Calculated properties

rhombohedral ZnInGaO4 in R3m, rhenium-on-gallium substitution (Re_{Ga}); r2SCAN with HSE06 band edges (remark: spin-orbit coupling matters here, and is left out; less sure for a partly filled d or f shell; an unsure finite-size correction; the host's gap may be too narrow); (4+/3+) transition level above the valence band 0.64 eV; (4+/3+) transition level below the conduction band 2.39 eV; (3+/2+) triple donor level above the valence band 1.16 eV; (3+/2+) triple donor level below the conduction band 1.87 eV
GaN, manganese-on-gallium substitution (Mn_{Ga}), neutral charge state, spin moment 4 μB, defect density 1×10²⁰ cm⁻³, orientationally averaged; r2SCAN + T-matrix and Boltzmann transport (remark: this method missed its lab check; leaves out scattering by the defect's spin or reorientation); LTC at 300 K with the defect modelled solely by its mass difference ΔM 220 W/m-K; lattice thermal conductivity κL at 300 K including only the force-constant perturbation of the defect 123 W/m-K
cubic BN in F-43m, defect pair of an oxygen-on-nitrogen substitution and a boron monovacancy (O_{N}–V_{B}), charge -2, C3v symmetry, atom: the defect's O, with 3 B as neighbours; HSE06 at r2SCAN's lattice; highest local vibrational mode (LVM) frequency with only this atom allowed to move 751 cm⁻¹
polar Pca2₁ phase of Hf0.5Zr0.5O2 with 6.25 cat.% C, stress-free, one Hf15Zr15C2O64 SQS, monodomain, 1 = long axis, 3 = polarization direction with fluorite as the nonpolar reference; r²SCAN (remark: not checked against measurements); second-order elastic constant C11 330 GPa; second-order elastic constant C22 361 GPa; second-order elastic constant C33 372 GPa; second-order elastic constant C23 123 GPa; second-order elastic constant C13 105 GPa; second-order elastic constant C12 122 GPa
reaction Ru(EtCp)2* → Ru(EtCp)* + (EtCp)* on Ru(10-15) precovered with 1.2 (EtCp) per nm², 1.69 nm² of surface per periodic cell; rev-vdW-DF2 (remark: this method missed its lab check on clean surfaces' barriers); apparent activation barrier, referenced to the gas-phase reactant -2.19 eV; difference in gas-referenced transition-state energy between the covered and clean surfaces (covered − clean) 0.83 eV
amorphous In-Ga-Zn-O (In:Ga:Zn = 2:2:1), O atom (neighbours Zn at 1.95 Å (which has 4 O), Ga at 1.97 Å (6 O), Zn at 2.03 Å (4 O), In at 2.24 Å (6 O); 2.54 Å from the defect) at interstitial H (charge 0; as H on metal; nearest metals Zn at 2.0 Å, Zn at 2.1 Å, Ga at 2.8 Å, Zn at 2.9 Å and Ga at 3.0 Å); LAK on r2SCAN geometries (remark: a learned potential made the glass; this form is never the stable one in HSE06); ¹⁷O isotropic hfcc -33.9 MHz; ¹⁷O hyperfine principal value (smallest in magnitude) -24.3 MHz; principal ¹⁷O hyperfine coupling constant of intermediate magnitude -24.5 MHz; principal ¹⁷O hyperfine coupling constant of largest magnitude -52.9 MHz
gaseous Ru(CO)4(thf)⁺, doublet, cation of: tetracarbonyl(tetrahydrofuran)ruthenium; ωB97X-D3(BJ); shortest Ru–C bond length (central atom to ligand) 1.909 Å; longest centre–ligand distance r_max(Ru–C) 1.990 Å; Ru(center)–O(ligand) distance 2.135 Å; θ_min(C–Ru–C) 90 degrees; largest carbon–ruthenium–carbon bond angle 169 degrees; minimum bond angle θ(C–Ru–O) 88 degrees
Si2N2O in Cmc21, Al on Si's site next to a vacancy of N, charge +1, spin 1/2, about C1 symmetry, nucleus: O with 2 Si at 1.59 to 1.67 Å, 3.65 Å from the atom with the most spin; HSE (remark: this charge is never the stable one; not fully relaxed); smallest-magnitude principal value of the ¹⁷O hyperfine tensor -37.6 MHz; ¹⁷O principal hyperfine coupling constant (middle by magnitude) -38.1 MHz; ¹⁷O principal hyperfine coupling constant (largest in magnitude) -52.0 MHz; core correction A1c to the ¹⁷O Fermi-contact hyperfine coupling 2.90 MHz
gas-phase reaction Hf(MeCp)H3 → Hf(MeCp)H2 + H; a collision-limit estimate on CCSD(T)//PBE0-D3(BJ) (remark: not checked against measurements); upper-bound log10 k(p→∞) at 200 °C, with k in s⁻¹ -19.3; upper-bound log10 k(p→∞) at 300 °C, with k in s⁻¹ -12.9; upper-bound log10 k(p→∞) at 400 °C, with k in s⁻¹ -8.4
Ni2GeP in Pbcm, r2SCAN structure, axes c < b < a; r2SCAN + spin-orbit coupling + Boltzmann transport with a constant relaxation time (remark: the same calculation in r2SCAN missed its lab check on Hall coefficients for a constant mean free path); ordinary RH at 295 K (H ∥ a, low-field limit, negative if electron-like) 1.02 ×10⁻¹⁰ m³/C; low-field Hall coefficient R0 for H ∥ b at T = 295 K 0.424 ×10⁻¹⁰ m³/C; RH (ordinary, B → 0, B ∥ c, T = 295 K, negative if electron-like) -1.20 ×10⁻¹⁰ m³/C; orientationally averaged weak-field ordinary Hall coefficient at 295 K 0.080 ×10⁻¹⁰ m³/C
the gas-phase dissociative ionization e⁻ + ZnEt(iBu) → ZnEt + iBu⁺ (rearranged) + 2 e⁻; B2GP-PLYP-D3(BJ)//ωB97X-D3(BJ) (remark: not checked against measurements); thermochemical reaction threshold ΔE(0 K) 9.34 eV
(111) face of silicon with every top atom singly terminated by hydrogen and a subsequent HF loading of 1.7 nm⁻², recoil ejection of SiHF2 from the surface, one run with SiHF2 recoiling as a unit at an initial 4.473 eV along the outward normal, bound to the surface by 1 Si–Si bond, its Si starting 0.65 Å below the uppermost atom, 1.15 nm² supercell at 0 K; r2SCAN molecular dynamics; maximum pull-back force F_max(SiHF2) 2.17 eV/Å; vertical displacement of SiHF2 at maximum force 0.800 Å; polar emission angle of SiHF2 on clearing the surface 16 degrees; in-plane translational energy of SiHF2 on leaving the surface 0.03 eV; internal (rotational + vibrational) kinetic energy of the ejected SiHF2 as it comes clear 0.04 eV; slab kinetic energy at the moment of SiHF2 escape 0.55 eV
monoclinic P21/c Hf0.5Zr0.5O2 with 12.5% cation-site Bi doping and 3.12% of O sites vacant for charge compensation, zero pressure, one Hf14Zr14Bi4O62 SQS; r²SCAN; direction-averaged clamped-strain static permittivity 21.4; smallest eigenvalue of the static εr tensor at zero strain change 17.7; intermediate principal static dielectric constant at constant strain 21.7; largest principal static dielectric constant at fixed strain 24.9
B-Nb2O5 in C2/c, interstitial Mo; G0W0@r2SCAN + r2SCAN relaxation energies (remark: a lower state may be missing; the guest may have taken a host atom's site; less sure for a partly filled d or f shell; an unsure finite-size correction; the host's gap is unsure; not converged with the cell's size; not checked against measurements); (6+/5+) transition level above the valence band 2.15 eV
gas-phase reaction HfI4 + Si(OH)(NH2)3 → Hf(OSi(NH2)3)I3 + HI, second reactant: a molecular model of a silanol on nitride; surface modeled: silicon nitride; ωB97M-V//ωB97X-D3(BJ) (remark: another of the model's groups binds in the highest saddle, which may lie too low); Eckart transmission coefficient for the highest-energy transition state at 100 °C 1; Eckart transmission coefficient for the highest-energy transition state at 200 °C 1; Eckart transmission coefficient for the highest-energy transition state at 300 °C 1; Eckart transmission coefficient for the highest-energy transition state at 400 °C 1
C diffusion toward the bulk at the Rh(100) surface, C coverage 1.7 atoms/nm², from the most stable surface site to the most stable subsurface site up to 2.15 Å deep; BEEF-vdW + harmonic transition-state theory on rescaled rev-vdW-DF2 geometries and vibrations; log₁₀(k/s⁻¹) at 200 °C -5.2; log₁₀(k/s⁻¹) at 300 °C -2.1; log₁₀(k/s⁻¹) at 400 °C 0.2
Li adatom on free-standing 1L 1H-MoSe2 with a MoSe6 nanopore (one Mo and all six Se bonded to it absent); rev-vdW-DF2 on r2SCAN+rVV10 geometries (remark: the same calculation in r2SCAN+rVV10 missed its lab check; the top is a crossing of two electronic states; the empty opening is metastable); ΔETS for atom permeation, referenced to the gas-phase atom -3.16 eV; energy at the through-sheet saddle point with respect to an adatom on the defect-free sheet -1.76 eV
methylated amorphous SiO2 (a model of SiOCH), with 2.8 Si-CH3 and 1.4 OH per nm², carrying the product of O-H* + Ru(dmbd)(CO)3 → O-Ru(CO)3(dmbd·H)*, H2 adsorbed, cell footprint 1.45 nm²; rev-vdW-DF2//r2SCAN+rVV10 (remark: not checked against measurements; one patch of a glass that a learned potential made; the slab may have a lower form); molecular E_ads, negative for exothermic adsorption -0.08 eV
*CH2OH → *CHOH + *H on Al3Ti(110) (Al-terminated); harmonic transition-state theory on RPBE//rev-vdW-DF2; log10(kf/s⁻¹) at 200 °C 0.7; log10(kf/s⁻¹) at 300 °C 2.8; log10(kf/s⁻¹) at 400 °C 4.3; log10 of the site-normalized backward rate constant in s⁻¹ at unit coverages, 300 °C 10.5
a-InGaO (In:Ga = 2:1), O atom (bonded to 4 In at 2.08 to 2.46 Å), sample 2, generated by quenching, no defect introduced; r²SCAN (remark: such values missed their lab check; a learned potential made the glass); nuclear quadrupole coupling constant C_Q of ¹⁷O 3.24 MHz; quadrupolar asymmetry parameter ηQ 0.43
amorphous In-Ga-Zn oxide (In:Ga:Zn = 4:2:3), O atom (bonded to 1 In and 2 Ga; 2.76 Å from the defect) at interstitial H (charge -1; as a hydroxyl; nearest metals Ga at 2.2 Å, Zn at 2.2 Å, Ga at 2.5 Å, Zn at 2.6 Å and In at 3.1 Å); r²SCAN (remark: not checked against measurements; a learned potential made the glass; metals trap two of the electrons, and in HSE06 such forms are almost never as stable as charge +1; includes a lasting rearrangement of the glass; without the cell's charged background, about 0.2 eV higher per unit of positive charge; with the core hole its sign may differ); initial-state contribution to the O 1s binding energy shift from the average over O atoms in the defect-free film 0.40 eV; initial-state O 1s core-level binding energy shift relative to the same atom in the defect-free structure 0.12 eV
reaction H2O2 + SiF(OH)3 → HF + Si(OH)3(OOH) in aqueous solution, 1 M undissociated species in pure water, implicit solvent only; LC-ωPBE-D3(BJ)/SMD//B3LYP-D4 (remark: checked against only a few measurements; the continuum hydrates HF too weakly); reaction free energy at 25 °C 59.2 kJ/mol
vanadium on W's site beside O on Se's site in free-standing monolayer 2H-WSe2; HSE (remark: such sites, shapes and spins missed their lab check); Bader charge of the V atom in charge state -1 1.41 e; nearest-neighbour O–V distance in charge state -1 2.00 Å; Bader charge of the O atom in charge state -1 -1.18 e
clean (110) facet of W, 3-hexyne adsorbed, cell footprint 1.13 nm²; transition-state theory on r2SCAN+rVV10; activation energy for molecular desorption from the Arrhenius equation at 250 °C 5.01 eV; log₁₀ of the Arrhenius prefactor for desorption of the intact molecule, in s⁻¹, at 250 °C 19.1; log10 of the first-order rate constant for molecular desorption in s⁻¹ at 150 °C -40.7; log10 of the first-order rate constant for molecular desorption in s⁻¹ at 250 °C -29.2; log10 of the first-order rate constant for molecular desorption in s⁻¹ at 350 °C -21.5; log10 of the first-order rate constant for molecular desorption in s⁻¹ at 450 °C -15.9
amorphous In-Ga-Zn-O (In:Ga:Zn = 1:4:1), Zn atom (neighbours O at 1.94, 1.95, 2.26 and 2.36 Å; H at 1.58 Å; nearest metal Ga at 2.92 Å; 1.58 Å from the defect) at interstitial H (charge -1; as H on metal; nearest metals Zn at 1.6 Å, Ga at 1.8 Å, Ga at 2.7 Å, Ga at 3.4 Å and Ga at 3.4 Å); HSE06 on r2SCAN geometries (remark: such values missed their lab check; a learned potential made the glass; usually not the lowest form at this charge); ⁶⁷Zn quadrupole coupling constant (C_Q) 28.9 MHz; quadrupolar asymmetry parameter ηQ 0.66
sphalerite-structure GaN:(Mg,Ta) with 33.3 at.% Mg and 16.7 at.% Ta relative to all cations, zero pressure, one Ga24Mg16Ta8N48 SQS; r²SCAN (remark: not checked against measurements); cell parameter a 4.629 Å
Al2O3 film on the Al0.25Ga0.75N(0001) substrate, Al atom (bonded to 4 O at 1.78 to 1.88 Å; 2.0 Å from the defect's centre; 4.9 Å into the amorphous Al2O3 from the interface at the Ga face (0001) of Al0.25Ga0.75N) at an O vacancy (charge 0; 3.9 Å into the amorphous Al2O3 from the interface at the N face (000-1) of Al0.25Ga0.75N) in a stack; HSE06 ΔSCF (remark: atoms' shifts narrowly missed their lab check; one small model of the interface; the glass has partly ordered; the frozen core made Al's shifts 12% off in test molecules; includes this model's interface dipole); shift in the aluminum 2p core-electron binding energy from its mean inside the pristine Al0.25Ga0.75N 0.64 eV
beta-Si3N4 in P63/m, manganese-on-silicon substitution (Mn_{Si}), charge -2, spin 5/2, about Cs symmetry, nucleus: Si with 4 N at 1.65 to 1.76 Å, 3.13 Å from the atom with the most spin, mean of 2 alike; HSE; Voronoi spin population of the atom 0.014 electrons; s-projected spin magnetization within the atom's PAW sphere 0.002 electrons; atomic p spin population ρp (PAW sphere) 0.004 electrons; d contribution to the site's PAW-sphere spin magnetisation 0.005 electrons
hexagonal WC in P-6m2, silicon diffusion via vacancies, substitutional on the W site, paired with V_W; PBEsol on r2SCAN geometries (remark: not checked against measurements; activation energies built on it missed their lab check); barrier to migration parallel to the (001) plane 3.49 eV; upper limit on the migration energy for diffusion in all three dimensions 4.23 eV; highest saddle-point energy for solute jumps, relative to the most stable solute–vacancy pair 0.41 eV
F/a-Al2O3 at 7.2 F atoms nm⁻², surface Al atom (bonded to F and 3 O, and to 2 F of the adsorbate; 3.4 Å below the adsorbate-free surface's top heavy atom) beside intact adsorbed WF6, at a coverage of 0.90/nm²; r2SCAN ΔSCF on r2SCAN+rVV10 geometries (remark: its lab check passed, but had no case like this; one small patch, and a learned potential made the glass; the surface is metastable, as it has a lower form; a bond of the surface opens); ΔEB(Al 2p3/2) relative to the substrate line 0.36 eV; initial-state contribution to the Al 2p3/2 core-level shift relative to the substrate peak 0.22 eV; final-state (screening) contribution to the Al 2p3/2 binding energy shift from the substrate line 0.14 eV
wurtzite aluminium nitride in P6$_3$mc, Al-site Bi, q = +2; HSE (remark: from a small supercell, whose images affect the defect strongly); Bi-N bond length (3 nearest N atoms) 2.07 Å; Bi–N stretching force constant for the 3 nearest N neighbors 15.8 eV/Å²; Bi–N distance (4th nearest N atom) 2.10 Å; Bi–N stretching force constant for the 4th nearest N atom 13.6 eV/Å²
dissociative attachment of a free electron to MoOBr3 (gas phase, products MoBr3⁻ and O); PBE0-D3(BJ)//ωB97X-D3(BJ) (remark: not checked against measurements); thermochemical reaction threshold ΔE(0 K) 3.24 eV